## Co(acac)2/SiH3Cl thermal ALD process for CoSi2 on CoSi2(110) with mixed Co/Si termination, doses: 10 Pa for 2 s then 100 Pa for 10 s, with 5 s purges, acac: acetylacetonate
a mean-field microkinetic model on optB88-vdW//rev-vdW-DF2 (worse than guessing on published processes) results
remark: this model missed its lab check; the model has no sink for the precursor's carbon, so any that stays limits growth; saturation is unsure, as dense layers rebuild the surface; no growth of CoSi2, with solid SiC favoured; that may be false, as this functional puts deposition too far uphill
net Co GPC at 400 °C: 0.00 atoms/nm²
net Si GPC at 400 °C: 0.00 atoms/nm²